{"formula": "H-terminated Si(100)-(2×1) (one H per dimer atom)", "case": "etch step (*Si)2(*SiH)Si• + BCl3(g) → (*Si)2(*SiH)SiCl + BCl2(g) (the dangling bond taking Cl from BCl3), in-plane cell area of 1.18 nm²", "xc": "r2SCAN+rVV10", "Si-Cl distance at the transition state (a bond that the reaction forms) [Å]": 2.15, "scissile Cl–B bond length in the transition structure [Å]": 2.29}